Simulation summary

1. the gas-phase reaction MoF3Cl2 → MoF3Cl + Cl: a collision-limit estimate on ωB97M-V//PBE0-D3(BJ) (remark: not checked against measurements) upper bound on log10(k∞/s⁻¹) at 200 °C -8.3, upper bound on log10(k∞/s⁻¹) at 300 °C -3.9, upper bound on log10(k∞/s⁻¹) at 400 °C -0.8
2. the gas-phase reaction AuCl(NCMe) → AuCl + MeCN, NCMe: acetonitrile: a collision-limit estimate on ωB97M-V//PBE0-D3(BJ) (remark: not checked against measurements) upper bound on log10(k∞/s⁻¹) at 200 °C -0.5, upper bound on log10(k∞/s⁻¹) at 300 °C 2.7, upper bound on log10(k∞/s⁻¹) at 400 °C 4.9
3. gas-phase reaction VCl3(NMe2) → VCl3 + NMe2: a collision-limit estimate on r2SCAN-D4//PBE0-D3(BJ) (remark: not checked against measurements) upper bound on log10(k∞/s⁻¹) at 200 °C -12.0, upper bound on log10(k∞/s⁻¹) at 300 °C -6.6, upper bound on log10(k∞/s⁻¹) at 400 °C -2.8
4. gas-phase reaction Ta(GeH3)Cl4 → TaCl4 + GeH3: a collision-limit estimate on ωB97M(2)//PBE0-D3(BJ) (remark: not checked against measurements) upper bound on log10(k∞/s⁻¹) at 200 °C -2.3, upper bound on log10(k∞/s⁻¹) at 300 °C 1.1, upper bound on log10(k∞/s⁻¹) at 400 °C 3.5
5. gas-phase reaction Si(NMe2)2(OH)2 → Si(NMe2)(OH)2 + NMe2: a collision-limit estimate on r2SCAN-D4//PBE0-D3(BJ) (remark: not checked against measurements) upper bound on log10(k∞/s⁻¹) at 200 °C -21.8, upper bound on log10(k∞/s⁻¹) at 300 °C -14.5, upper bound on log10(k∞/s⁻¹) at 400 °C -9.4
6. gas-phase reaction As(SiH3)Cl2 → AsCl2 + SiH3: a collision-limit estimate on ωB97M-V//PBE0-D3(BJ) (remark: not checked against measurements) upper bound on log10(k∞/s⁻¹) at 200 °C -8.0, upper bound on log10(k∞/s⁻¹) at 300 °C -3.5, upper bound on log10(k∞/s⁻¹) at 400 °C -0.4
7. gas-phase reaction ZnMe → Zn + Me: a collision-limit estimate on ωB97M(2)//PBE0-D3(BJ) (remark: not checked against measurements) upper bound on log10(k∞/s⁻¹) at 200 °C 7.4, upper bound on log10(k∞/s⁻¹) at 300 °C 8.8, upper bound on log10(k∞/s⁻¹) at 400 °C 9.7
8. gas-phase reaction Fe(CO)4(NH3) → Fe(CO)3(NH3) + CO: a collision-limit estimate on PBE0-D3(BJ) (remark: not checked against measurements; a ground state's spin is unsure) upper bound on log10(k∞/s⁻¹) at 200 °C 7.1, upper bound on log10(k∞/s⁻¹) at 300 °C 9.2, upper bound on log10(k∞/s⁻¹) at 400 °C 10.7
9. gas-phase reaction MnF3 → MnF2 + F: a collision-limit estimate on ωB97M(2)//PBE0-D3(BJ) (remark: not checked against measurements) upper bound on log10(k∞/s⁻¹) at 200 °C -18.9, upper bound on log10(k∞/s⁻¹) at 300 °C -12.8, upper bound on log10(k∞/s⁻¹) at 400 °C -8.6
10. gas-phase reaction HfCp2(OtBu)2 → HfCp2(OtBu) + OtBu: a collision-limit estimate on PBE0-D3(BJ) (remark: not checked against measurements) upper bound on log10(k∞/s⁻¹) at 200 °C -23.7, upper bound on log10(k∞/s⁻¹) at 300 °C -16.0, upper bound on log10(k∞/s⁻¹) at 400 °C -10.5
11. the gas-phase reaction ZnMe(vinyl) → ZnMe + vinyl: a collision-limit estimate on ωB97M(2)//PBE0-D3(BJ) (remark: not checked against measurements) upper bound on log10(k∞/s⁻¹) at 200 °C -20.2, upper bound on log10(k∞/s⁻¹) at 300 °C -13.5, upper bound on log10(k∞/s⁻¹) at 400 °C -8.8
12. gas-phase reaction WOF4(NHMe2) → WOF4 + HNMe2: a collision-limit estimate on ωB97M(2)//PBE0-D3(BJ) (remark: not checked against measurements) upper bound on log10(k∞/s⁻¹) at 200 °C 4.7, upper bound on log10(k∞/s⁻¹) at 300 °C 7.1, upper bound on log10(k∞/s⁻¹) at 400 °C 8.7
13. the gas-phase reaction GeMe3(NMe2) → GeMe2(NMe2) + Me: a collision-limit estimate on ωB97M-V//PBE0-D3(BJ) (remark: not checked against measurements) upper bound on log10(k∞/s⁻¹) at 200 °C -17.1, upper bound on log10(k∞/s⁻¹) at 300 °C -10.9, upper bound on log10(k∞/s⁻¹) at 400 °C -6.5
14. gas-phase reaction GeCl2(NCMe) → GeCl2 + MeCN, NCMe: acetonitrile: a collision-limit estimate on r2SCAN-D4//PBE0-D3(BJ) (remark: not checked against measurements) upper bound on log10(k∞/s⁻¹) at 200 °C 11.2, upper bound on log10(k∞/s⁻¹) at 300 °C 12.1, upper bound on log10(k∞/s⁻¹) at 400 °C 12.8
15. gas-phase reaction TiCl2(OH)2 → TiCl2(OH) + OH: a collision-limit estimate on ωB97M-V//PBE0-D3(BJ) (remark: not checked against measurements) upper bound on log10(k∞/s⁻¹) at 200 °C -27.2, upper bound on log10(k∞/s⁻¹) at 300 °C -19.4, upper bound on log10(k∞/s⁻¹) at 400 °C -13.9
16. gas-phase reaction Ir(hfac)(chd) → Ir(hfac) + chd, chd: 1,3-cyclohexadiene, hfac: hexafluoroacetylacetonato: a collision-limit estimate on ωB97M(2)//PBE0-D3(BJ) (remark: not checked against measurements) upper bound on log10(k∞/s⁻¹) at 200 °C -28.6, upper bound on log10(k∞/s⁻¹) at 300 °C -20.0, upper bound on log10(k∞/s⁻¹) at 400 °C -14.1
17. gas-phase reaction SnMe(NH2)3 → Sn(NH2)3 + Me: a collision-limit estimate on ωB97M(2)//PBE0-D3(BJ) (remark: not checked against measurements) upper bound on log10(k∞/s⁻¹) at 200 °C -13.1, upper bound on log10(k∞/s⁻¹) at 300 °C -7.7, upper bound on log10(k∞/s⁻¹) at 400 °C -3.9
18. gas-phase reaction MoEtCl5 → MoCl5 + Et: a collision-limit estimate on CCSD(T)//PBE0-D3(BJ) (remark: not checked against measurements) upper bound on log10(k∞/s⁻¹) at 200 °C 12.3
19. the gas-phase reaction [ZnH(OEt)]2 → 2 ZnH(OEt): a collision-limit estimate on CCSD(T)//PBE0-D3(BJ) (remark: not checked against measurements) upper bound on log10(k∞/s⁻¹) at 200 °C -1.2, upper bound on log10(k∞/s⁻¹) at 300 °C 2.3, upper bound on log10(k∞/s⁻¹) at 400 °C 4.8
20. gas-phase reaction Si(CF3)4 → Si(CF3)3 + CF3: a collision-limit estimate on PBE0-D3(BJ) (remark: not checked against measurements) upper bound on log10(k∞/s⁻¹) at 200 °C -15.0, upper bound on log10(k∞/s⁻¹) at 300 °C -8.8, upper bound on log10(k∞/s⁻¹) at 400 °C -4.4
21. the gas-phase reaction TaF5(OMe2) → TaF5 + Me2O: a collision-limit estimate on CCSD(T)//PBE0-D3(BJ) (remark: not checked against measurements) upper bound on log10(k∞/s⁻¹) at 200 °C 5.2, upper bound on log10(k∞/s⁻¹) at 300 °C 7.3, upper bound on log10(k∞/s⁻¹) at 400 °C 8.8
22. gas-phase reaction BiCl2(OMe) → BiCl2 + OMe: a collision-limit estimate on PBE0-D3(BJ) (remark: not checked against measurements) upper bound on log10(k∞/s⁻¹) at 200 °C -7.7, upper bound on log10(k∞/s⁻¹) at 300 °C -3.1, upper bound on log10(k∞/s⁻¹) at 400 °C 0.1
23. gas-phase reaction Cr(dmp)3 → Cr(dmp)2 + dmp, dmp: 3-dimethylaminopropyl: a collision-limit estimate on r2SCAN-D4//PBE0-D3(BJ) (remark: not checked against measurements) upper bound on log10(k∞/s⁻¹) at 200 °C 4.2, upper bound on log10(k∞/s⁻¹) at 300 °C 7.3, upper bound on log10(k∞/s⁻¹) at 400 °C 9.5
24. gas-phase reaction Y(OMe)3 → Y(OMe)2 + OMe: a collision-limit estimate on ωB97M-V//PBE0-D3(BJ) (remark: not checked against measurements) upper bound on log10(k∞/s⁻¹) at 200 °C -33.3, upper bound on log10(k∞/s⁻¹) at 300 °C -24.4, upper bound on log10(k∞/s⁻¹) at 400 °C -18.2
25. the gas-phase reaction TiBr(OMe)3 → TiBr(OMe)2 + OMe: a collision-limit estimate on CCSD(T)//PBE0-D3(BJ) (remark: not checked against measurements) upper bound on log10(k∞/s⁻¹) at 200 °C -24.2, upper bound on log10(k∞/s⁻¹) at 300 °C -16.5, upper bound on log10(k∞/s⁻¹) at 400 °C -11.0
26. gas-phase reaction GaEt3(NH2Me) → GaEt3 + MeNH2: a collision-limit estimate on ωB97M-V//PBE0-D3(BJ) (remark: not checked against measurements) upper bound on log10(k∞/s⁻¹) at 200 °C 9.6, upper bound on log10(k∞/s⁻¹) at 300 °C 11.1, upper bound on log10(k∞/s⁻¹) at 400 °C 12.2
27. gas-phase reaction TiCl3(StBu) → TiCl3 + StBu: a collision-limit estimate on PBE0-D3(BJ) (remark: not checked against measurements) upper bound on log10(k∞/s⁻¹) at 200 °C -9.6, upper bound on log10(k∞/s⁻¹) at 300 °C -4.6, upper bound on log10(k∞/s⁻¹) at 400 °C -1.0
28. gas-phase reaction Ru(C2Me2)(CO)4 → Ru(C2Me2)(CO)3 + CO, C2Me2: 2-butyne: a collision-limit estimate on ωB97M(2)//PBE0-D3(BJ) (remark: not checked against measurements) upper bound on log10(k∞/s⁻¹) at 200 °C 7.8, upper bound on log10(k∞/s⁻¹) at 300 °C 9.6, upper bound on log10(k∞/s⁻¹) at 400 °C 10.8
29. gas-phase reaction MoOF4 → MoOF3 + F: a collision-limit estimate on ωB97M-V//PBE0-D3(BJ) (remark: not checked against measurements) upper bound on log10(k∞/s⁻¹) at 200 °C -27.0, upper bound on log10(k∞/s⁻¹) at 300 °C -19.1, upper bound on log10(k∞/s⁻¹) at 400 °C -13.5
30. gas-phase reaction Pt(guan)2 → Pt(guan) + guan, guan: N,N'-diisopropyl-2-dimethylamidoguanidinato: a collision-limit estimate on PBE0-D3(BJ) (remark: not checked against measurements) upper bound on log10(k∞/s⁻¹) at 200 °C -27.0, upper bound on log10(k∞/s⁻¹) at 300 °C -18.4, upper bound on log10(k∞/s⁻¹) at 400 °C -12.3
31. gas-phase reaction SiH3(OMe) → SiH3 + OMe: a collision-limit estimate on PBE0-D3(BJ) (remark: not checked against measurements) upper bound on log10(k∞/s⁻¹) at 200 °C -29.2, upper bound on log10(k∞/s⁻¹) at 300 °C -21.0, upper bound on log10(k∞/s⁻¹) at 400 °C -15.2
32. gas-phase reaction ZnMe(Me-amd) → ZnMe + Me-amd, Me-amd: N,N'-dimethylacetamidinato: a collision-limit estimate on CCSD(T)//PBE0-D3(BJ) (remark: not checked against measurements; the program warned about an electronic state) upper bound on log10(k∞/s⁻¹) at 200 °C -25.7, upper bound on log10(k∞/s⁻¹) at 300 °C -18.0, upper bound on log10(k∞/s⁻¹) at 400 °C -12.6